Computed values

formula	space group	case	functional	remark	result	lab value
GaAlP2	P-4m2	-2.4% biaxial strain in the (100) plane, other dimensions held	PBEsol	-	⟨dNN⟩ 2.318 Å; shortest Ga nearest-neighbour distance 2.317 Å; d_max from Ga to its first coordination shell 2.330 Å	-
Hf3TiS8	-	sheet	PBEsol	without LO-TO splitting	highest-frequency Γ mode without LO–TO splitting 346 cm-1	-
ZrSnS4	-	sheet, -1% biaxial strain in its plane	HSE06@PBE	-	calculated direct gap Eg,dir 1.833 eV	-
monoclinic HfO2	P21/c	-	PBEsol	-	electron effective mass 1.41 m_e	-
Mg₃ReH₇	P6₃/mmc, No. 194	-	PBEsol	-	calculated direct gap Eg,dir 2.589 eV	-
Ga₂NP	P3̄m1, No. 164	fixed Al₂NP cell	r²SCAN	-	D(E) averaged from about 0.2 eV below to about 0.2 eV above EF 0.280 states/eV per atom; mean magnitude of the group velocity on the Fermi surface 10.48 10⁵ m/s	-
CuPd5P2As2	Fmm2	+2.4% biaxial strain in the (010) plane	PBEsol	-	cell length a 7.867 Å; lattice constant b 7.948 Å; c-axis length 11.26 Å; volumetric mass density 7.618 g cm⁻³; ⟨dNN⟩ 2.384 Å; shortest Cu nearest-neighbour distance 2.346 Å	-
chalcopyrite zinc tin antimonide	-	-	PBEsol	-	cell length a 6.277 Å; c-axis length 12.62 Å; volumetric mass density 5.712 g cm⁻³; ⟨dNN⟩ 2.676 Å; shortest Zn nearest-neighbour distance 2.625 Å; d_max from Zn to its first coordination shell 2.625 Å	a = 6.273, c = 12.546 Å (chalcopyrite, 298 K), density = 5.752 g/cm³ (chalcopyrite, X-ray)
CaIn₂	P6₃/mmc, No. 194	+1.5% equibiaxial strain in (101̄0)	PBE	-	D(E) averaged from about 0.2 eV below to about 0.2 eV above EF 0.169 states/eV per atom	-
ordered Sc₀.₅Ga₀.₅N	P4/mmm, No. 123	-	PBE	-	cell length a 3.121 Å; c-axis length 4.449 Å; volumetric mass density 5.470 g cm⁻³; ⟨dNN⟩ 2.207 Å	-
rock-salt titanium carbide	-	-	r²SCAN	-	isotropic Poisson ratio (VRH) 0.203; vL (polycrystal) 10.33 km s⁻¹; polycrystalline transverse sound velocity 6.303 km s⁻¹; θD from elastic constants 956.6 K	Poisson's ratio = 0.191 (NaCl type, 293 K), longitudinal speed of sound = 10.12 km/s (ceramic, ultrasonic pulse-echo), transverse speed of sound = 6.1 km/s (ceramic, 96% dense, pulse-echo ultrasonic), Debye temperature = 845 K (calorimetric)
WReO₆	-	sheet	PBEsol	-	⟨dNN⟩ 1.810 Å; thickness t measured between outermost atomic centres 6.273 Å; cell length a 3.742 Å; lattice constant b 3.769 Å; ⟨d⟩ from the Re site to its 5 NNs 1.866 Å	-